ωB97M-V/SMD//B3LYP-D4 predicts that the aqueous cleavage of the Si-O bond of Si(OH)2-O in the ring Si(OH)2O(SiH2O)3 (a cluster model of SiO2) by HF with HCl (3 additional explicit water molecules, 1 M preassociated etchant, associative pathway) (remark: this method missed its lab check) has a ΔG(separated reactants → reactant complex) at 25 °C of 21.5 kJ mol⁻¹, a free energy of TS1 with respect to the isolated reactants at 25 °C (Si–F formation with 3 H transfers) of 51.7 kJ mol⁻¹, a relative Gibbs energy of intermediate 1 (adduct, 25 °C, separated reactants = 0) of 15.0 kJ mol⁻¹, a free energy of the hydrogen-transfer transition state TS2 with respect to the isolated reactants at 25 °C of 53.7 kJ mol⁻¹, a Gibbs energy ΔG of the 2nd intermediate (addition complex) relative to the infinitely separated reactants at 25 °C of 43.7 kJ mol⁻¹ and a relative free energy ΔG of the adduct INT3 at 25 °C with the separated reactants as reference of 40.1 kJ mol⁻¹.
LC-ωPBE-D3(BJ)/SMD//B3LYP-D4 gives water-driven Si-H bond cleavage of the silicon native oxide model Si(OSiH<sub>3</sub>)<sub>2</sub>(SiH<sub>3</sub>)-H in aqueous solution with H<sub>3</sub>PO<sub>4</sub> assisting (3 additional explicit water molecules, 1 M etchant, associative mechanism) (remark: this method missed its lab check) a ΔG(separated reactants → reactant complex) at 25 °C of 26.9 kJ mol⁻¹, a free energy of TS1 with respect to the isolated reactants at 25 °C (Si–O formation with 2 H transfers) of 86.0 kJ mol⁻¹, a free energy ΔG of the reaction intermediate referenced to infinitely separated reactants (adduct, 25 °C) of 67.0 kJ mol⁻¹, a G(TS2) − G(separated reactants) for the Si–H bond-breaking and H-transfer step at 25 °C of 101.0 kJ mol⁻¹ and a Gibbs free energy change from the separated reactants to the product complex at 25 °C of -50.1 kJ mol⁻¹.
PBE0-D3(BJ)/SMD//B3LYP-D4 gives the cluster-model (Si10, H-capped, (100)-like) edge SiH(OH)-Si bond under oxidation by H<sub>2</sub>O<sub>2</sub> with F⁻ in aqueous solution (extra explicit H2O: 3, etchant: 1 M and preassociated, oxidation: multistep) (remark: this method missed its lab check) a ΔG(separated reactants → reactant complex) at 25 °C of 4.4 kJ mol⁻¹, a free energy of TS1 with respect to the isolated reactants at 25 °C (Si–O formation with 2 H transfers) of 61.7 kJ mol⁻¹, a free energy ΔG of the reaction intermediate referenced to infinitely separated reactants (adduct, 25 °C) of 48.5 kJ mol⁻¹, a TS2 free energy at 25 °C referenced to infinitely separated reactants (Si-O bond making, Si-Si and O-O bond breaking, 2 H transfers) of 47.4 kJ mol⁻¹ and a Gibbs free energy change from the separated reactants to the product complex at 25 °C of -467.8 kJ mol⁻¹.
PBE0-D3(BJ)/SMD//B3LYP-D4 gives the aqueous cleavage of the Si-N bond of Si(OH)3-NHSiF3 (a cluster model of silicon nitride) by water (helped by H3PO4) (3 further explicit waters, etchant at 1 mol/L, associative path) (remark: this method missed its lab check) a ΔG(separated reactants → reactant complex) at 25 °C of 7.2 kJ mol⁻¹, a Gibbs free energy of the first transition state (Si-O bond formation and H transfer) relative to the separated reactants at 25 °C of 71.5 kJ mol⁻¹, a relative Gibbs energy of intermediate 1 (adduct, 25 °C, separated reactants = 0) of 58.4 kJ mol⁻¹, a Gibbs energy ΔG of the 2nd intermediate (addition complex) relative to the infinitely separated reactants at 25 °C of 47.1 kJ mol⁻¹ and a Gibbs free energy change from the separated reactants to the product complex at 25 °C of -5.1 kJ mol⁻¹.
PBE0-D3(BJ)/SMD//B3LYP-D4 gives neutral aqueous hydrolysis of Sn(OH)<sub>3</sub>–OSn(OH)<sub>3</sub> (a cluster mimicking SnO<sub>2</sub>) at the Sn–O bond (4 extra explicit H2O, pure water, hydrolysis reaction) (remark: this method missed its lab check; includes the metal's uptake of water; the metal may hold too few waters; forms with a further bridge, which can be much lower, were left out) a ΔG(separated reactants → reactant complex) at 25 °C of -86.8 kJ mol⁻¹, a TS ΔG relative to infinitely separated reactants, Sn-O cleavage and H transfer, 25 °C of -47.4 kJ mol⁻¹ and a Gibbs free energy change from the separated reactants to the product complex at 25 °C of -60.3 kJ mol⁻¹.
DLPNO-CCSD(T)/CBS//B3LYP-D4 plus ωB97M-V/SMD solvation gives F⁻-induced rupture of the Si-O linkage in the Si(CH<sub>2</sub>OH)(OH)<sub>2</sub>-OSiH<sub>3</sub> cluster (a model of a low-k film or a silane monolayer) in aqueous solution (3 additional explicit water molecules, 1 M etchant, associative mechanism) (remark: this method missed its lab check) a ΔG(separated reactants → reactant complex) at 25 °C of 20.0 kJ mol⁻¹, a ΔG<sub>TS1</sub> relative to the sum of the isolated reactants (Si–F bond making, T = 25 °C) of 39.4 kJ mol⁻¹, a free energy ΔG of the reaction intermediate referenced to infinitely separated reactants (adduct, 25 °C) of 20.1 kJ mol⁻¹, a Gibbs free energy of TS2 (Si–O bond cleavage) relative to the separated reactants at 25 °C of 56.5 kJ mol⁻¹ and a Gibbs free energy change from the separated reactants to the product complex at 25 °C of 34.4 kJ mol⁻¹.
ωB97M-V/C-PCM//B3LYP-D4 gives the splitting of Ge(OH)<sub>3</sub>-OSiH<sub>3</sub> (model cluster for the oxide of SiGe) at its Ge–O bond with OH⁻ as the etchant in aqueous medium (6 additional explicit water molecules, 1 M etchant, associative mechanism) (remark: this method missed its lab check) a ΔG(separated reactants → reactant complex) at 25 °C of -20.1 kJ mol⁻¹, a ΔG<sub>TS1</sub> relative to the sum of the isolated reactants (Ge–O bond making, T = 25 °C) of 1.8 kJ mol⁻¹, a relative Gibbs energy of intermediate 1 (adduct, 25 °C, separated reactants = 0) of 0.7 kJ mol⁻¹, a Gibbs energy ΔG of the 2nd intermediate (addition complex) relative to the infinitely separated reactants at 25 °C of -35.4 kJ mol⁻¹, a ΔG(TS3, Ge–O cleavage) vs. separated reactants at 25 °C of -0.5 kJ mol⁻¹ and a Gibbs free energy change from the separated reactants to the product complex at 25 °C of -17.1 kJ mol⁻¹.
ωB97M-V/C-PCM//B3LYP-D4 gives the oxidative attack of HO<sub>2</sub>⁻ on the Si–Si bond of the Si(SiH<sub>3</sub>)(OH)<sub>2</sub>–SiH<sub>3</sub> cluster model of Si in water (etchant conc. 1 M, multistep oxidation, 0 extra explicit H2O) (remark: this method missed its lab check; with so few waters the separated reactants lie too high, so the etchant seems too reactive) a ΔG(separated reactants → reactant complex) at 25 °C of -49.7 kJ mol⁻¹, a Gibbs free energy of the first transition state (Si-O bond formation and H transfer) relative to the separated reactants at 25 °C of -26.1 kJ mol⁻¹, a free energy ΔG of the reaction intermediate referenced to infinitely separated reactants (adduct, 25 °C) of -58.9 kJ mol⁻¹, a ΔG(TS2) vs. separated reactants (Si–O forming, Si–Si and O–O breaking, 25 °C) of -46.7 kJ mol⁻¹ and a Gibbs free energy change from the separated reactants to the product complex at 25 °C of -598.1 kJ mol⁻¹.
ωB97M-V/SMD//B3LYP-D4 gives Ge-H bond scission in GeH<sub>3</sub>-H by OH⁻ with N(CH<sub>3</sub>)<sub>4</sub>⁺ in water (3 additional explicit water molecules, 1 M preassociated etchant, associative pathway) (remark: this method missed its lab check) a ΔG(separated reactants → reactant complex) at 25 °C of 19.4 kJ mol⁻¹, a relative Gibbs energy of intermediate 1 (adduct, 25 °C, separated reactants = 0) of 96.9 kJ mol⁻¹, a Gibbs free energy change at 25 °C from the separated reactants to the second intermediate, with the bond broken and a new group bonded to the central atom of 97.9 kJ mol⁻¹ and a Gibbs free energy change from the separated reactants to the product complex at 25 °C of 12.8 kJ mol⁻¹.
ωB97M-V/C-PCM//B3LYP-D4 gives Si–O bond cleavage in SiF<sub>3</sub>-OSiH<sub>3</sub> (a cluster model of SiO<sub>2</sub>) by HF in aqueous solution (6 additional explicit water molecules, 1 M etchant, associative mechanism) (remark: this method missed its lab check) a ΔG(separated reactants → reactant complex) at 25 °C of 33.7 kJ mol⁻¹, a relative Gibbs energy of intermediate 1 (adduct, 25 °C, separated reactants = 0) of 3.4 kJ mol⁻¹, a ΔG‡(TS2) with respect to the separated reactants for Si–O bond formation at 25 °C of 31.7 kJ mol⁻¹, a Gibbs energy ΔG of the 2nd intermediate (addition complex) relative to the infinitely separated reactants at 25 °C of 16.0 kJ mol⁻¹, a relative free energy ΔG of the adduct INT3 at 25 °C with the separated reactants as reference of 0.6 kJ mol⁻¹ and a G(TS4) − G(separated reactants) for Si–O cleavage with H transfer at 25 °C of 26.9 kJ mol⁻¹.
ωB97M-V/C-PCM//B3LYP-D4 predicts that Si–O bond cleavage in Si(OH)<sub>2</sub>F-OSi(OH)<sub>3</sub> (a cluster model of SiO<sub>2</sub>) by HF in aqueous solution (4 additional explicit water molecules, 1 M etchant, associative mechanism) (remark: this method missed its lab check) has a ΔG(separated reactants → reactant complex) at 25 °C of 11.8 kJ mol⁻¹, a ΔG<sub>TS1</sub> relative to the sum of the isolated reactants (Si–F bond making, T = 25 °C) of 50.3 kJ mol⁻¹, a relative Gibbs energy of intermediate 1 (adduct, 25 °C, separated reactants = 0) of 30.5 kJ mol⁻¹, a free energy of the hydrogen-transfer transition state TS2 with respect to the isolated reactants at 25 °C of 41.3 kJ mol⁻¹, a Gibbs energy ΔG of the 2nd intermediate (addition complex) relative to the infinitely separated reactants at 25 °C of 32.9 kJ mol⁻¹ and a ΔG(TS3, Si–O cleavage) vs. separated reactants at 25 °C of 36.0 kJ mol⁻¹.
r²SCAN-D4/SMD//B3LYP-D4 predicts that solution-phase Si–Cl scission by HF (halogen-etched silicon model cluster Si(SiH<sub>3</sub>)<sub>3</sub>–Cl, water as solvent) (2 additional explicit water molecules, 1 M etchant, associative mechanism) (remark: this method missed its lab check) has a ΔG(separated reactants → reactant complex) at 25 °C of 32.9 kJ mol⁻¹, a Gibbs free energy of the first transition state (Si-F bond formation and H transfer) relative to the separated reactants at 25 °C of 32.1 kJ mol⁻¹, a free energy ΔG of the reaction intermediate referenced to infinitely separated reactants (adduct, 25 °C) of 27.4 kJ mol⁻¹, a ΔG‡ of the second TS (Si–Cl scission with H transfer, 25 °C) measured from the separated reactants of 59.4 kJ mol⁻¹ and a Gibbs free energy change from the separated reactants to the product complex at 25 °C of 9.4 kJ mol⁻¹.
ωB97M-V/C-PCM//B3LYP-D4 predicts that the aqueous cleavage of the Sn-O bond of Sn(CH3)(OH)2-OSn(OH)2CH3 (a cluster model of a tin-oxo resist) by HBr (3 further explicit waters, etchant at 1 mol/L, its parts already together, a path on which the metal first binds the new group) (remark: this method missed its lab check; includes the metal's uptake of water; the metal may hold too few waters; forms with a further bridge, which can be much lower, were left out) has a ΔG(separated reactants → reactant complex) at 25 °C of -59.0 kJ mol⁻¹, a ΔG<sub>TS1</sub> relative to the sum of the isolated reactants (Sn–Br bond making, T = 25 °C) of -52.6 kJ mol⁻¹, a Gibbs free energy of TS2 (Sn–O bond cleavage) relative to the separated reactants at 25 °C of -52.2 kJ mol⁻¹ and a Gibbs free energy change from the separated reactants to the product complex at 25 °C of -62.2 kJ mol⁻¹.
LC-ωPBE-D3(BJ)/SMD//B3LYP-D4 predicts that the aqueous oxidation of the Si-Si bond of SiH(SiH3)(OH)-SiH3 (a cluster model of silicon) by H2O2 with HCl (3 further explicit waters, etchant at 1 mol/L, its parts already together, multistep oxidation) (remark: this method missed its lab check) has a ΔG(separated reactants → reactant complex) at 25 °C of 12.4 kJ mol⁻¹, a free energy of TS1 with respect to the isolated reactants at 25 °C (Si–O formation with 2 H transfers) of 46.7 kJ mol⁻¹, a free energy ΔG of the reaction intermediate referenced to infinitely separated reactants (adduct, 25 °C) of 38.9 kJ mol⁻¹, a Gibbs energy of the second transition state relative to the separated reactants (2 Si-O bonds form, Si-Si breaks, O-O breaks and H transfer, 25 °C) of 116.6 kJ/mol and a Gibbs free energy change from the separated reactants to the product complex at 25 °C of -511.8 kJ mol⁻¹.
DLPNO-CCSD(T)/CBS//B3LYP-D4 plus ωB97M-V/SMD solvation predicts that the oxidative attack of H<sub>2</sub>O<sub>2</sub> on the Si–Si bond of Si(SiH<sub>3</sub>)F<sub>2</sub>–SiH<sub>3</sub> (a cluster representing silicon) in water (microsolvated by 2 additional H2O, c(etchant) = 1 mol/L, oxidation in multiple steps) (remark: this method missed its lab check) has a ΔG(separated reactants → reactant complex) at 25 °C of 22.3 kJ mol⁻¹, a free energy ΔG of the reaction intermediate referenced to infinitely separated reactants (adduct, 25 °C) of 55.1 kJ mol⁻¹, a TS2 free energy at 25 °C referenced to infinitely separated reactants (Si-O bond making, Si-Si and O-O bond breaking, 2 H transfers) of 79.4 kJ mol⁻¹ and a Gibbs free energy change from the separated reactants to the product complex at 25 °C of -536.3 kJ mol⁻¹.
PBE0-D3(BJ)/SMD//B3LYP-D4 predicts that HF-mediated Si–N bond cleavage in the SiF<sub>3</sub>-NHSiF<sub>3</sub> cluster model of SiN_x in water (3 additional explicit water molecules, 1 M etchant, associative mechanism) (remark: this method missed its lab check) has a ΔG(separated reactants → reactant complex) at 25 °C of 24.2 kJ mol⁻¹, a free energy of TS1 with respect to the isolated reactants at 25 °C (Si–F formation with 2 H transfers) of 28.1 kJ mol⁻¹, a relative Gibbs energy of intermediate 1 (adduct, 25 °C, separated reactants = 0) of -20.3 kJ mol⁻¹, a ΔG‡(TS2) with respect to the separated reactants for Si–O bond formation at 25 °C of 16.7 kJ mol⁻¹, a Gibbs energy ΔG of the 2nd intermediate (addition complex) relative to the infinitely separated reactants at 25 °C of 15.4 kJ mol⁻¹ and a relative free energy ΔG of the adduct INT3 at 25 °C with the separated reactants as reference of -29.8 kJ mol⁻¹.
LC-ωPBE-D3(BJ)/SMD//B3LYP-D4 gives OH⁻-mediated Si–N bond breaking in the Si(NH<sub>2</sub>)<sub>3</sub>-NH<sub>2</sub> cluster model of silicon nitride in water (1 M etchant, no further explicit water, associative path) (remark: this method missed its lab check; with so few waters the separated reactants lie too high, so the etchant seems too reactive) a ΔG(separated reactants → reactant complex) at 25 °C of 19.6 kJ mol⁻¹, a ΔG<sub>TS1</sub> relative to the sum of the isolated reactants (Si–O bond making, T = 25 °C) of 64.1 kJ mol⁻¹, a free energy ΔG of the reaction intermediate referenced to infinitely separated reactants (adduct, 25 °C) of 35.7 kJ mol⁻¹, a ΔG‡ of the second TS (Si–N scission with H transfer, 25 °C) measured from the separated reactants of 90.3 kJ mol⁻¹ and a Gibbs free energy change from the separated reactants to the product complex at 25 °C of -37.7 kJ mol⁻¹.
PBE0-D3(BJ)/SMD//B3LYP-D4 predicts that the aqueous cleavage of the Si-O bond of SiF3-OPO(OH)2 (a cluster model of phosphosilicate glass) by HF2⁻ (3 further explicit waters, etchant at 1 mol/L, associative path) (remark: this method missed its lab check) has a ΔG(separated reactants → reactant complex) at 25 °C of -26.4 kJ mol⁻¹.
PBE0-D3(BJ)/SMD//B3LYP-D4 predicts that HO<sub>2</sub>⁻ oxidation of the Si-Si bond in SiF<sub>3</sub>-Si(GeH<sub>3</sub>)<sub>3</sub>, a cluster model of SiGe, in water (microsolvated by 3 additional H2O, c(etchant) = 1 mol/L, oxidation in multiple steps) (remark: this method missed its lab check) has a ΔG(separated reactants → reactant complex) at 25 °C of 23.9 kJ mol⁻¹, a free energy ΔG of the reaction intermediate referenced to infinitely separated reactants (adduct, 25 °C) of -48.7 kJ mol⁻¹, a Gibbs free energy of TS2 (Si–O formation, Si–Si and O–O cleavage, H transfer) relative to the separated reactants at 25 °C of -26.9 kJ mol⁻¹ and a Gibbs free energy change from the separated reactants to the product complex at 25 °C of -545.9 kJ mol⁻¹.
ωB97M-V/SMD//B3LYP-D4 gives the aqueous oxidation of the Si-Ge bond of SiH(GeH3)2-GeH3 (a cluster model of SiGe) by H2SO5 (3 further explicit waters, etchant at 1 mol/L, its parts already together, one-step oxidation) (remark: this method missed its lab check) a ΔG(separated reactants → reactant complex) at 25 °C of 31.9 kJ mol⁻¹, a ΔG‡ (separated-reactant reference), Si-O and Ge-O formation with Si-Ge and O-O rupture and 2 H transfers, 25 °C of 142.8 kJ mol⁻¹ and a Gibbs free energy change from the separated reactants to the product complex at 25 °C of -396.2 kJ mol⁻¹.
ωB97M-V/C-PCM//B3LYP-D4 predicts that H<sub>3</sub>O⁺-assisted cleavage of the W–O bond by HF in water for the WO<sub>2</sub>(OH)-OWO<sub>2</sub>OH cluster model of WO<sub>3</sub> (via initial addition of the incoming ligand to the metal, 1 M etchant as a preformed complex, 3 added explicit waters) (remark: this method missed its lab check; includes the metal's uptake of water; the metal may hold too few waters; forms with a further bridge, which can be much lower, were left out) has a ΔG(separated reactants → reactant complex) at 25 °C of -64.7 kJ mol⁻¹, a Gibbs free energy of the first transition state (W-F bond formation and H transfer) relative to the separated reactants at 25 °C of -40.5 kJ mol⁻¹, a G(intermediate) − G(separated reactants) at 25 °C (bond intact, new non-aqua ligand on the metal) of -100.2 kJ mol⁻¹ and a Gibbs free energy change from the separated reactants to the product complex at 25 °C of -76.4 kJ mol⁻¹.
r²SCAN-D4/SMD//B3LYP-D4 predicts that the acid hydrolysis of the Si-H bond of SiH(GeH<sub>3</sub>)<sub>2</sub>-H (a cluster model of SiGe) with H<sub>3</sub>O⁺ in aqueous solution (with 3 extra water molecules treated explicitly, 1 mol L⁻¹ etchant, direct pathway involving no adduct) (remark: this method missed its lab check; probably too high, as the hydronium must stay beside the bond) has a ΔG(separated reactants → reactant complex) at 25 °C of 34.5 kJ mol⁻¹, a ΔG‡ vs. separated reactants (Si–O formation, Si–H cleavage, 3 H transfers, 25 °C) of 124.5 kJ mol⁻¹ and a Gibbs free energy change from the separated reactants to the product complex at 25 °C of -10.2 kJ mol⁻¹.
r²SCAN-D4/SMD//B3LYP-D4 gives the breaking of the Ge-Si bond in a cluster model of SiGe, GeH<sub>2</sub>(SiH<sub>3</sub>)-SiH<sub>3</sub>, on reaction with HF<sub>2</sub>⁻ in the aqueous phase (with 4 extra water molecules treated explicitly, 1 mol L⁻¹ etchant, direct pathway involving no adduct) (remark: this method missed its lab check) a ΔG(separated reactants → reactant complex) at 25 °C of 26.2 kJ mol⁻¹, a transition-state free energy relative to infinitely separated reactants at 25 °C (Ge–F bond forms as Ge–Si bond breaks, with H transfer) of 152.5 kJ mol⁻¹ and a Gibbs free energy change from the separated reactants to the product complex at 25 °C of 25.1 kJ mol⁻¹.
r²SCAN-D4/SMD//B3LYP-D4 gives the breaking of the Si-Ge bond in a cluster model of SiGe, Si(OH)<sub>3</sub>-Ge(GeH<sub>3</sub>)<sub>3</sub>, on reaction with OH⁻ in the aqueous phase (3 additional explicit water molecules, 1 M etchant, associative mechanism) (remark: this method missed its lab check) a ΔG(separated reactants → reactant complex) at 25 °C of -23.6 kJ mol⁻¹, a ΔG<sub>TS1</sub> relative to the sum of the isolated reactants (Si–O bond making, T = 25 °C) of 32.3 kJ mol⁻¹, a relative Gibbs energy of intermediate 1 (adduct, 25 °C, separated reactants = 0) of -2.6 kJ mol⁻¹, a Gibbs free energy change at 25 °C from the separated reactants to the second intermediate, with the bond broken and a new group bonded to the central atom of -66.8 kJ mol⁻¹, a Gibbs free energy of TS3 (H transfer) relative to the separated reactants at 25 °C of -51.7 kJ mol⁻¹ and a Gibbs free energy change from the separated reactants to the product complex at 25 °C of -99.3 kJ mol⁻¹.